Calculated properties

formula & space group & observed & functional & result \\
\hline
Ca3RhO6 & #148 & - & r2SCAN & Rh 4d PDOS per atom integrated over occupied states 6.4; mean energy of the filled rhodium 4d states measured from the valence band edge -4.67 eV; O 2p PDOS per atom integrated over occupied states 5.1; mean energy of the filled oxygen 2p states measured from the valence band edge -1.75 eV \\
LaIrInGa4 & #123 & - & r2SCAN & spectral extent of optical hyperbolicity 0.00 eV; absorptive part ε_2 of the interband dielectric function averaged from 800 to 2500 nm 29 \\
ScMgRh4In2 & #123 & - & r2SCAN & density of states at the Fermi energy 0.22 per eV per atom \\
Zr3Cu2Al & P4/mmm & - & r2SCAN & resistivity × MFP, worst axis 24.4 ×10⁻¹⁶ Ω m² \\
Ti5Sn3B & #193 & - & r2SCAN & real part of the relative permittivity at 633 nm -0.12; imaginary part of the relative permittivity at 633 nm 22 \\
perovskite HoCrO3 & - & - & r2SCAN+U & electron effective mass m* 1.40 m0 \\
SrYAgSe3 & #63 & - & r2SCAN+rVV10 & C11 109 GPa; C12 36.0 GPa; C13 28.2 GPa; C22 81.6 GPa; C23 29.8 GPa; C33 92.4 GPa \\
Zr2Cu2Si2AsP & P4mm & - & r2SCAN & reflectivity for light of wavelength 450 nm 44 %; reflectivity for light of wavelength 550 nm 48 %; reflectivity for light of wavelength 633 nm 49 %; reflectivity for light of wavelength 650 nm 49 % \\
2H-BaCoO3 & P63/mmc & - & r2SCAN+U & electron effective mass m* 19.00 m0 \\
Cs2NaInBr4 & P2/m & - & r2SCAN+rVV10 & calculated band gap 2.91 eV \\
BaTlBi & #156 & - & r2SCAN+rVV10 & hole effective mass in the ab plane 0.39 m0; hole effective mass along c 0.32 m0 \\
LuVO4 & #63 & - & r2SCAN shifted to the HSE06 gap & direct absorption onset at α = 1 μm⁻¹ 4.89 eV; calculated absorption onset energy minus bandgap 0.03 eV; direct absorption onset at α = 10 μm⁻¹ 5.34 eV; direct optical absorption coefficient α at λ = 589 nm 0.00 per μm; maximum theoretical PV efficiency for a 0.5-micrometer-thick absorber (direct absorption only) 0.0 % \\
FeTi4S8 & #12 & - & r2SCAN & mean net atomic charge of Fe from Bader analysis 1.07 e; mean net atomic charge of Ti from Bader analysis 1.79 e; mean net atomic charge of S from Bader analysis -1.03 e \\
MgRhPdSb & #216 & - & r2SCAN & CIELAB lightness 67; a* (CIELAB colour) -3; b* coordinate in CIELAB colour space -9; chroma (C*_ab) 9 \\
HfNb3Sn2C2 & #156 & - & r2SCAN & C11 242 GPa; C12 113 GPa; C13 130 GPa; C33 269 GPa; C44 105 GPa; C14 -2.7 GPa \\
YScZn4 & #71 & - & r2SCAN & bare intraband plasma frequency ħω_p 5.01 eV; minimum unscreened plasma energy over polarizations 4.47 eV; lowest bulk plasmon energy 13.54 eV; quasi-static Q_LSPR (−ε_1/ε_2) at 633 nm 0.58; solar absorptance at zero transmittance 40 %; luminous transmittance of a 10 nm thick film 44 % \\
Mg5Ag4Zn & P4/mmm & - & r2SCAN & shear elastic modulus 33.1 GPa; elastic modulus (E) 85.5 GPa; Poisson's ratio (μ) 0.29; density ρ 5.74 g/cc; bulk modulus 68.1 GPa; universal anisotropy 2.4 \\
RuRh2 & #139 & - & r2SCAN & formation energy per atom 0.00 eV/atom \\
Pd6SbTe2 & #107 & - & r2SCAN & Fermi-level density of states g(E_F) in the presence of SOC 0.46 per eV per atom \\
YTaIr & #74 & - & r2SCAN & Drude plasma frequency 4.18 eV; Fermi-surface rms average of v_F 4.47 ×10⁵ m/s; ρλ 13.0 ×10⁻¹⁶ Ω m²; lowest free-carrier plasma energy 3.75 eV; ω_p,max 4.87 eV; best-axis ρλ 9.68 ×10⁻¹⁶ Ω m² \\
BaMg3Zn2 & #191 & - & r2SCAN & density of states at the Fermi energy 0.48 per eV per atom \\
Hf4ZnGa11 & #99 & - & r2SCAN & Drude plasma frequency 4.61 eV; Fermi-surface rms average of v_F 8.08 ×10⁵ m/s; ρλ 19.8 ×10⁻¹⁶ Ω m²; lowest free-carrier plasma energy 3.24 eV; ω_p,max 5.15 eV; best-axis ρλ 16.0 ×10⁻¹⁶ Ω m² \\
Au5Sn & #65 & Au5Sn (R32): band gap = 0 eV (a metal, no gap) & r2SCAN & calculated band-gap energy (incl. SOC) 0.00 eV \\
Y3Co4Ga2 & #12 & - & r2SCAN & mean net atomic charge of Y from Bader analysis 1.56 e; mean net atomic charge of Co from Bader analysis -0.85 e; mean net atomic charge of Ga from Bader analysis -0.64 e \\